compound, symmetry, case, functional, total spin magnetic moment of the cell [μ_B], highest spin moment of any atom [μ_B]
Y3GaS6, Cmc21, "lead substitutional on gallium (Pb_Ga), 1 in every 4 substituted", PBEsol, 1, 0.234